bixbyite In₂O₃ (Ia3̄), oxygen–titanium complex (Oᵢ–Ti(In)), charge 0, spin 1/2, on the In site with 6 O at a mean 2.19 Å, about C1 symmetry, nucleus: In with 6 O at 2.13 to 2.21 Å, 2.15 Å from the atom with the most spin | DD-PBE0 on HSE06 geometries (remark: this charge is never the stable one; the isotropic part lacks core polarization) | ¹¹⁵In isotropic hyperfine constant: -47.4 MHz | anisotropic ¹¹⁵In hyperfine interaction constant b (A∥ = a + 2b): -1.43 MHz
InGaZnO4 (P2/m), Al on Zn's site next to interstitial O, Ga and Zn ordered in rows, charge 0, spin 1/2, about C1 symmetry, nucleus: In with 6 O at 2.16 to 2.23 Å, 3.44 Å from the atom with the most spin | r2SCAN on HSE06 geometries (remark: this charge is never the stable one; the isotropic part lacks core polarization) | ¹¹⁵In isotropic hyperfine constant: 2.72 MHz | anisotropic ¹¹⁵In hyperfine interaction constant b (A∥ = a + 2b): 0.37 MHz